Computed values

NbNiRhIr (Pmmm, no. 47); DFT-r2SCAN; reflectance (450 nm) 64 %; reflectance (550 nm) 65 %; reflectance (633 nm) 64 %; reflectance (650 nm) 64 %
Rh$_8$Zn (I4/mmm, no. 139); DFT-r2SCAN; reflectance (450 nm) 74 %; reflectance (550 nm) 77 %; reflectance (633 nm) 79 %; reflectance (650 nm) 79 %
YNi5Sn2 (Immm); DFT-r2SCAN; reflectance (450 nm) 43 %; reflectance (550 nm) 48 %; reflectance (633 nm) 56 %; reflectance (650 nm) 58 %
Ba$_3$Zn$_2$In$_3$ (Cmcm, no. 63); DFT-r2SCAN; reflectance (450 nm) 53 %; reflectance (550 nm) 52 %; reflectance (633 nm) 50 %; reflectance (650 nm) 49 %
TiPd5Au6 (Cmmm); DFT-r2SCAN; reflectance (450 nm) 60 %; reflectance (550 nm) 64 %; reflectance (633 nm) 64 %; reflectance (650 nm) 65 %
Hf$_4$AuC$_2$Sb (P$\bar{6}$m2, no. 187); DFT-r2SCAN; reflectance (450 nm) 38 %; reflectance (550 nm) 52 %; reflectance (633 nm) 58 %; reflectance (650 nm) 58 %
La$_3$Pd$_3$Cu$_2$ (Cmcm, no. 63); DFT-r2SCAN; reflectance (450 nm) 47 %; reflectance (550 nm) 45 %; reflectance (633 nm) 53 %; reflectance (650 nm) 54 %
BaAuSnGe2 (I4mm); DFT-r2SCAN; reflectance (450 nm) 53 %; reflectance (550 nm) 52 %; reflectance (633 nm) 58 %; reflectance (650 nm) 60 %
MgZnAl14 (Amm2); DFT-r2SCAN; reflectance (450 nm) 93 %; reflectance (550 nm) 93 %; reflectance (633 nm) 93 %; reflectance (650 nm) 93 %
Ag$_2$SbTe (Amm2, no. 38); DFT-r2SCAN; reflectance (450 nm) 53 %; reflectance (550 nm) 49 %; reflectance (633 nm) 62 %; reflectance (650 nm) 65 %
AgZn$_3$Al$_2$ (Pmc2$_1$, no. 26); DFT-r2SCAN; reflectance (450 nm) 84 %; reflectance (550 nm) 84 %; reflectance (633 nm) 83 %; reflectance (650 nm) 82 %
Fe$_5$Ga$_3$ (Cmmm, no. 65); DFT-r2SCAN; reflectance (450 nm) 48 %; reflectance (550 nm) 57 %; reflectance (633 nm) 60 %; reflectance (650 nm) 60 %
ZrIn$_2$Sb (P4mm, no. 99); DFT-r2SCAN; reflectance (450 nm) 57 %; reflectance (550 nm) 61 %; reflectance (633 nm) 63 %; reflectance (650 nm) 63 %
La$_2$Ir$_3$Ge$_5$ (Ibam, no. 72); DFT-r2SCAN; reflectance (450 nm) 44 %; reflectance (550 nm) 45 %; reflectance (633 nm) 44 %; reflectance (650 nm) 44 %
LaNi2Ga2 (I4/mmm); DFT-r2SCAN; reflectance (450 nm) 49 %; reflectance (550 nm) 54 %; reflectance (633 nm) 62 %; reflectance (650 nm) 62 %
half-Heusler HfIrAs; DFT-r2SCAN; reflectance (450 nm) 45 %; reflectance (550 nm) 43 %; reflectance (633 nm) 40 %; reflectance (650 nm) 40 %
ZrAuGe (Pnma, no. 62); DFT-r2SCAN; reflectance (450 nm) 50 %; reflectance (550 nm) 50 %; reflectance (633 nm) 51 %; reflectance (650 nm) 51 %
La$_3$SbTe$_2$ (Immm, no. 71); r²SCAN+rVV10; reflectance (450 nm) 29 %; reflectance (550 nm) 24 %; reflectance (633 nm) 24 %; reflectance (650 nm) 22 %
SrMnAsO$_6$ (P312, no. 149); r²SCAN+U; reflectance (450 nm) 13 %; reflectance (550 nm) 11 %; reflectance (633 nm) 7 %; reflectance (650 nm) 7 %
Sc$_2$NS (P6$_3$/mmc, no. 194); DFT-r2SCAN; reflectance (450 nm) 27 %; reflectance (550 nm) 33 %; reflectance (633 nm) 30 %; reflectance (650 nm) 30 %
WPd$_4$ (R$\bar{3}$m, no. 166); DFT-r2SCAN; reflectance (450 nm) 66 %; reflectance (550 nm) 69 %; reflectance (633 nm) 71 %; reflectance (650 nm) 71 %
ScCu$_9$Ga$_2$ (R$\bar{3}$m, no. 166); DFT-r2SCAN; reflectance (450 nm) 63 %; reflectance (550 nm) 66 %; reflectance (633 nm) 69 %; reflectance (650 nm) 69 %
LaNbGe (P4/nmm); DFT-r2SCAN; reflectance (450 nm) 52 %; reflectance (550 nm) 52 %; reflectance (633 nm) 50 %; reflectance (650 nm) 51 %
Mg4RhPt2 (R-3m); DFT-r2SCAN; reflectance (450 nm) 54 %; reflectance (550 nm) 64 %; reflectance (633 nm) 63 %; reflectance (650 nm) 63 %
Ba$_2$AuZn$_2$ (C2/m, no. 12); DFT-r2SCAN; reflectance (450 nm) 46 %; reflectance (550 nm) 59 %; reflectance (633 nm) 68 %; reflectance (650 nm) 68 %
V$_3$Ru$_4$Ge (R$\bar{3}$m, no. 166); DFT-r2SCAN; reflectance (450 nm) 59 %; reflectance (550 nm) 62 %; reflectance (633 nm) 63 %; reflectance (650 nm) 64 %
NaPd4As3 (Imm2); DFT-r2SCAN; reflectance (450 nm) 52 %; reflectance (550 nm) 57 %; reflectance (633 nm) 55 %; reflectance (650 nm) 54 %
La3Ni2IrZn3 (P-62m); DFT-r2SCAN; reflectance (450 nm) 53 %; reflectance (550 nm) 53 %; reflectance (633 nm) 59 %; reflectance (650 nm) 60 %
SrAg$_2$Zn$_3$ (P6/mmm, no. 191); DFT-r2SCAN; reflectance (450 nm) 62 %; reflectance (550 nm) 73 %; reflectance (633 nm) 71 %; reflectance (650 nm) 71 %
La$_3$ScIr$_8$ (R3m, no. 160); DFT-r2SCAN; reflectance (450 nm) 64 %; reflectance (550 nm) 64 %; reflectance (633 nm) 70 %; reflectance (650 nm) 70 %
Cu3Ag2Zn4 (C2/m); DFT-r2SCAN; reflectance (450 nm) 56 %; reflectance (550 nm) 66 %; reflectance (633 nm) 81 %; reflectance (650 nm) 85 %
Pd$_5$CuAu$_6$ (Cmmm, no. 65); DFT-r2SCAN; reflectance (450 nm) 52 %; reflectance (550 nm) 60 %; reflectance (633 nm) 65 %; reflectance (650 nm) 66 %